Calculated properties

According to r2SCAN, oxygen-vacancy–hydrogen complex near the interface of an amorphous Al2O3 film on amorphous InGaZnO4 (a-Al2O3 side of interface 1, d = 5.1 Å) (remark: one site in one model; one charge is only metastable; the passivant doesn't stay bonded at the defect; the same calculation in HSE06 missed its lab check) has a +3/+1 CTL referenced to the VBM of amorphous InGaZnO4 of 1.84 eV.
At the r2SCAN with semicore states level, an O atom (bonded to 1 In and 2 Ga at 1.84 to 2.08 Å) in amorphous In-Ga oxide (In:Ga = 3:1) (defect-free, quenched sample 2) (remark: such values missed their lab check; a learned potential made the glass) shows an electric quadrupole coupling constant C_Q of the O-17 nucleus of 5.63 MHz.
According to transition-state theory on HSE06-D3(BJ)//r2SCAN+rVV10, the reaction O-H* + O-Hf(NMe2)3* → (O)2Hf(NMe2)2* + HNMe2 (later ligand exchange; following O-H* + Hf(NMe2)4 → O-Hf(NMe2)3* + HNMe2; the grafted Hf is bonded to two O of the surface) on hydroxylated monoclinic HfO2(-111) surface with terminal and bridging OH densities of 2.3 and 2.3 nm⁻², respectively (1.31 nm² simulation cell) (remark: r2SCAN+rVV10 missed its lab check on barriers; the products lie above the transition state) has a common logarithm of the reaction rate constant over the barrier (s⁻¹) at T = 100 °C of -4.5, a common logarithm of the reaction rate constant over the barrier (s⁻¹) at T = 200 °C of -0.7, a common logarithm of the reaction rate constant over the barrier (s⁻¹) at T = 300 °C of 1.7 and a common logarithm of the reaction rate constant over the barrier (s⁻¹) at T = 400 °C of 3.5.
At the r2SCAN level, an In atom (bonded to 5 O; 3.31 Å from the defect) at interstitial H (charge +1; as a hydroxyl; nearest metals In at 2.6 Å, In at 2.8 Å, In at 2.9 Å, In at 3.2 Å and In at 3.3 Å) in am-In2O3 (remark: not checked against measurements; a learned potential made the glass; without the cell's charged background, about 0.2 eV higher per unit of positive charge; with the core hole its sign may differ) shows an In 1s binding energy shift in the initial-state approximation, relative to the In mean in the pristine film of 0.10 eV and an initial-state ΔBE(In 1s) vs. the same atom without the defect of 0.03 eV.
At the PBEsol level, antipolar o-ZrO2 (Pbca) with 3.12% Cd cation substitution compensated by 1.56% vacancies on the O sublattice (σ = 0, single SQS configuration, Zr31CdO63) (remark: not checked against measurements) shows an energy relative to the polar o-phase (Pca2_1) of -9.6 meV per formula unit.
According to one-shot HSE06 on r2SCAN+rVV10 orbitals and geometries, a freestanding (010)-oriented antipolar Pbca Hf0.5Zr0.5O2 thin film with a thickness of 6 cation layers (indexed on a 10.0 × 5.2 × 5.1 Å cell, Hf and Zr in alternate planes, in-plane lattice relaxed, with areas as cut, bare) (remark: not checked against measurements; the k-mesh can miss a band edge) has a bulk-referenced EA on the higher-vacuum-level side of the slab of 4.16 eV and an EA (bulk band edge, lower-vacuum-level surface) of 3.33 eV.
At the HSE06 on r2SCAN geometries level, an O atom (bonded to 2 Ga and 1 Zn; 3.70 Å from the defect) at interstitial H (charge -1; as a hydroxyl; nearest metals Ga at 2.5 Å, In at 2.6 Å, Zn at 2.8 Å, In at 3.0 Å and In at 3.1 Å) in amorphous InGaZnO4 with a low mass density of 5.24 g cm⁻³ (remark: such values missed their lab check; a learned potential made the glass; metals trap two of the electrons, and in HSE06 such forms are almost never as stable as charge +1) shows an electric quadrupole coupling constant C_Q of the O-17 nucleus of 5.29 MHz.
According to rev-vdW-DF2, MoBr4 on Mo(110) (remark: this method missed its lab check; some starts fell apart, so it may be short-lived) has an adsorption energy ΔE_ads (exothermic negative) of -6.38 eV and a formation energy with Mo(s), HBr(g) and H2(g) as reference states of -7.20 eV.
At the transition-state theory on HSE06-D3(BJ)//r2SCAN+rVV10 level, the reaction Ru(dmbd)(CO)3 → Ru(dmbd)(CO)2* + CO (Ru(dmbd)(CO)3 = tricarbonyl(2,3-dimethylbutadiene)ruthenium) on AlN(0001) slab in which three of every four top aluminum atoms carry NH2 and the fourth carries NH3 (at a gas pressure of 10 Pa, in a 1.00 nm² simulation cell) (remark: not checked against measurements; the polar slab has an unscreened field) shows an Arrhenius desorption energy E_des of the gaseous product, T = 250 °C of 0.13 eV and a log10 k_des (k_des in s⁻¹) for the gaseous product at 250 °C of 12.4.
According to ωB97X-D3(BJ), gaseous MnH(CO)3⁺ (sextet, cation of: tricarbonylhydridomanganese) (remark: a ground state's spin is unsure) has a Mn–H interatomic distance of 1.631 Å, a Mn–C distance (center to ligand) of 2.328 Å, a θ(C–Mn–C) of 102 ° and a θ(C–Mn–H) of 116 °.
At the transition-state theory on r2SCAN+rVV10 (no better than guessing on published processes) level, the initial uptake of Hf(NO3)4 after the inhibitor butanethiol (100 Pa; a full layer wherever it stays) on bare Cu(111) versus amorphous SiO2 with 4.1 OH per nm² (precursor at 10 Pa) (remark: this method missed its lab check on sticking probabilities; first steps on ideal surfaces, not a film's selectivity; one patch of a glass that a learned potential made; the limits are for a further step that takes 1 s or no time; the slab has a lower form; this approach missed its lab check on selectivity; uptake on Cu(111) may be too high) shows a lower limit of log10 of the uptake-rate ratio Cu(111)/SiO2 at 150 °C of -31.1 and an upper estimate of log10 of the uptake rate on Cu(111) relative to SiO2 at 150 °C of -29.4.
At the HSE06 + Boltzmann transport with a constant mean free path level, PdIrB (Fdd2, orthorhombic) (r²SCAN geometry, c < a < b setting) (remark: the same calculation in r2SCAN missed its lab check) shows a Hall carrier concentration nH at 295 K (from the magnitude of the mean RH) of 3.12 ×10²² cm⁻³ and a Hall mobility per nm of mean free path at 295 K of 1.10 cm² V⁻¹ s⁻¹.